formula & symmetry & system & theory & remark & result \\
\hline
hydrogenated amorphous silicon (a-Si:H) containing 10% hydrogen (H12Si108 supercell) & - & one H2O molecule, lowest-energy site in one cell, centered 2.81 Å from the nearest atom of the pristine glass, shortest contact H–Si 2.52 Å & r2SCAN+rVV10 & not checked against measurements; a learned potential made the glass; for the intact gas, which may also react with the glass & solution energy (relative to the free gas, negative if bound) -0.21 eV; ZPE term in the dissolution energy 0.04 eV \\
C49 TiSi2 & Cmcm & r2SCAN structure, axes a < c < b & PBEsol + Boltzmann transport with a constant mean free path & not checked against measurements & transverse orbital magnetoresistance ratio averaged over three axes for field times mean free path of 100 T nm 2.5 %; transverse orbital magnetoresistance ratio averaged over three axes for field times mean free path of 1000 T nm 58 %; longitudinal orbital magnetoresistance Δρ/ρ at Bℓ = 100 T nm, averaged over three axes 1.6 %; longitudinal orbital magnetoresistance Δρ/ρ at Bℓ = 1000 T nm, averaged over three axes 30 % \\
CaHgPb & P63/mmc, hexagonal & cell and coordinates from the r²SCAN meta-GGA & LAK + Boltzmann transport with a constant relaxation time & the same calculation in r2SCAN missed its lab check on Hall coefficients for a constant mean free path & ordinary RH (B ∥ a, B → 0, 295 K) -4.88 ×10⁻¹⁰ m³/C; ordinary weak-field Hall coefficient at 295 K with the field along the c axis (negative for electron-like carriers) -6.65 ×10⁻¹⁰ m³/C; directionally averaged low-field Hall coefficient R0 at T = 295 K -5.46 ×10⁻¹⁰ m³/C \\
low-density amorphous InGaZnO4 (5.24 g/cm³) & - & Zn atom (bonded to 4 O at 1.91 to 2.02 Å) (the higher in coupling of 2 such), quenched structure 7, no defects & DFT-r2SCAN & such values missed their lab check; a learned potential made the glass & zinc-67 quadrupolar coupling C_Q 15.3 MHz; quadrupole asymmetry parameter η 0.74 \\
CdS & P63mc & inversion domain boundary of the type IDB* on (10-10), repeated every 29 Å & HSE06 on r2SCAN geometries & not checked against measurements & calculated band gap of the unfaulted crystal 2.193 eV \\
the gas-phase dissociative ionization e⁻ + TaF4(NHtBu) → TaF3(NHtBu)⁺ + F + 2 e⁻ & - & - & r2SCAN-D4//ωB97X-D3(BJ) & not checked against measurements & thermodynamic threshold (T = 0 K) 12.37 eV \\
gaseous BO⁺ & - & singlet, cation of: boron monoxide & ωB97X-D3(BJ) & - & B-O internuclear distance 1.186 Å \\
reaction SiCl4(a) → SiCl3(a) + Cl(a) on PtSi(011), Si termination, b < a < c axis convention & - & - & harmonic transition-state theory on optB88-vdW//rev-vdW-DF2 & the same calculation in rev-vdW-DF2 missed its lab check on barriers & log10(k1/s⁻¹), forward step, T = 200 °C 6.6; log10(k1/s⁻¹), forward step, T = 300 °C 7.6; log10(k1/s⁻¹), forward step, T = 400 °C 8.3; 300 °C reverse rate constant per site at unit coverages, log10(k/s⁻¹) -5.0; log10 of the reaction probability per incident gas molecule at 300 °C -4.0 \\